r²SCAN+rVV10 predicts that Al(110) on hexagonal GaN(11-20), coincidence cell 2 (remark: this method failed a lab check: work of separation) has a work of separation of 2.01 J m⁻².
r²SCAN+rVV10 gives TiSi2(001) (Fddd) on VIr3(111) a work of separation of 5.13 J m⁻², a closest atomic contact across the interface of 2.45 Å and an interfacial contact potential of -1.67 eV.
r²SCAN+rVV10 predicts that the interface between Bi(0001) and YF3(010) (β-YF3 type) (remark: this method failed a lab check: a work of adhesion's change between two substrates) has a work of separation of 0.210 J m⁻², a min(W_sep, 2γ_metal) of 0.207 J m⁻² and a Young's contact angle of 110 degrees.
r²SCAN+rVV10 gives Ti5Si3(10-10) on MgNb2O6(110) (remark: this method failed a lab check: work of separation) a work of separation of 3.33 J m⁻².
r²SCAN+rVV10 predicts that AlNbO4(20-1) on SnO2(101) has a work of separation of 1.18 J m⁻², a closest atomic contact across the interface of 2.06 Å and an interfacial dipole shift of -0.839 eV.
r²SCAN+rVV10 predicts that TiAl3(001) on HfGeTe4(010) (remark: this method failed a lab check: work of separation) has a work of separation of 1.34 J m⁻².
r²SCAN+rVV10 gives MgF2(101) on CoF2(101) a work of separation of 1.85 J m⁻², a closest atomic contact across the interface of 1.98 Å and an interfacial dipole shift of -0.0975 eV.
r²SCAN+rVV10 predicts that Fe(110) on CuInTe2(110) (remark: this method failed a lab check: work of separation) has a work of separation of 1.98 J m⁻².
r²SCAN+rVV10 predicts that P21/c La2Si2O7(011) on P-4m2 AlInP2(100) [zincblende (110)], fit 2 has a work of separation of 0.886 J m⁻², a closest atomic contact across the interface of 1.80 Å and an interfacial dipole shift of -1.17 eV.
r²SCAN+rVV10 predicts that Ta2C(0001) on CaMg2N2(0001) (remark: this method failed a lab check: work of separation) has a work of separation of 1.33 J m⁻².
r²SCAN+rVV10 gives Fd-3m TiW(110) [bcc (110)] on Im-3m Ir3Ge7(110) a work of separation of 3.72 J m⁻², a closest atomic contact across the interface of 2.51 Å and an interfacial contact potential of 0.0934 eV.
r²SCAN+rVV10 predicts that Pnnm FeSe2(010) on I-42d CuGaSe2(101), fit 2 has a work of separation of 0.585 J m⁻², a closest atomic contact across the interface of 2.32 Å and an interfacial dipole shift of 0.467 eV.
r²SCAN+rVV10 predicts that P2/c ScNbO4(110) on Pm-3m BaSnO3(110) has a work of separation of 1.64 J m⁻², a closest atomic contact across the interface of 1.98 Å and an interfacial dipole shift of 0.211 eV.
r²SCAN+rVV10 predicts that BaCu2S2(001) on InP(110) has a work of separation of 1.06 J m⁻², a closest atomic contact across the interface of 2.22 Å and an interfacial dipole shift of 0.00459 eV.
r²SCAN+rVV10 gives Pnnm In4Se3(010) on Fm-3m LiF(100) a work of separation of 0.155 J m⁻², a closest atomic contact across the interface of 2.90 Å and an interfacial dipole shift of 0.503 eV.
r²SCAN+rVV10 gives Ge2Sb2Te5(0001) on LuNbO4(010) a work of separation of 0.314 J m⁻², a closest atomic contact across the interface of 3.28 Å and an interfacial dipole shift of -0.187 eV.